compound  space group  method  volume [Å³ per atom]
Nb11N14  P31  r2SCAN  11.3
CsCuSnS3  P21/m  r2SCAN+rVV10  27.8